r2SCAN+rVV10//rev-vdW-DF2 predicts that the reaction Al(C2H5)3* + RuF5* → Al(C2H5)3F* + RuF4* on Al/Ru-terminated RuAl(110) (remark: the same calculation in rev-vdW-DF2 missed its lab check; the slab's lower magnetic state isn't used; further bonds break past the saddle) has a barrier height from the separately adsorbed reactants of 0.36 eV.
optB88-vdW//rev-vdW-DF2 predicts that the reaction Ti(CH3)2Cp2* + H* → Ti(CH3)2(Cp)* + CpH* on Si/Ti-terminated C54-TiSi2(131) (axes a < b < c) (remark: the same calculation in rev-vdW-DF2 missed its lab check; the path may rise further; only an estimate, as no saddle converged) has a barrier height from the separately adsorbed reactants of 0.51 eV.
r2SCAN+rVV10//rev-vdW-DF2 gives the reaction H2O* + O* → 2 OH* on Al/Rh-terminated RhAl(110) precovered with 6.9 Al(CH3) per nm² (1.01 nm² cell) (remark: the same calculation in rev-vdW-DF2 missed its lab check on clean surfaces' barriers; an adsorbed state may be short-lived; the surface itself rearranges; the layer rearranges into a higher form than its reference, and a lower one may exist) a barrier height from the separately adsorbed reactants of 0.62 eV.
r2SCAN+rVV10//rev-vdW-DF2 predicts that the CH3OH* + F* → CH3O* + HF* step on the (100) surface of Ir (remark: the same calculation in rev-vdW-DF2 missed its lab check; a lower minimum lies just before the saddle; the top lies below the separated reactants or products) has a barrier height from the separately adsorbed reactants of 0.05 eV.
optB88-vdW//rev-vdW-DF2 predicts that the reaction TiF4* + H* → TiF3* + HF* on Al-terminated γ-TiAl(110) precovered with 8.8 H per nm² (A = 1.37 nm²) (remark: the same calculation in rev-vdW-DF2 missed its lab check on clean surfaces' barriers; a lower path, on which other bonds change too, may exist; only an estimate, as no saddle converged) has a barrier height from the separately adsorbed reactants of 2.44 eV and a coverage-induced shift of the transition-state energy from its clean-surface value, both relative to the gas phase of -0.23 eV.
r2SCAN+rVV10//rev-vdW-DF2 predicts that the CH2CH(CH2)O* + O* → CH2CH(CH)O* + OH* step on the (111) surface of Pt (remark: the same calculation in rev-vdW-DF2 missed its lab check) has a barrier height from the separately adsorbed reactants of 1.49 eV.
optB88-vdW//rev-vdW-DF2 predicts that the reaction Mo(CH2CHCH2)Cp(CO)2* + O* → Mo(CH2CHCH2)(CO)2* + cyclo[CH(O)CHCHCHCH]* on Mo(111) (remark: the same calculation in rev-vdW-DF2 missed its lab check; the barrier may be far too high, as the path may not begin at the reactant's lowest pose; only an estimate, as no saddle converged) has a barrier height from the separately adsorbed reactants of 1.86 eV.
rev-vdW-DF2 gives Al(CH3)2Cl* + NiCl2* → Al(CH3)2Cl2* + NiCl* on Ni2Al3(10-11) (Al termination) (remark: this method missed its lab check; a lower path, on which other bonds change too, may exist) a barrier height from the separately adsorbed reactants of 0.85 eV.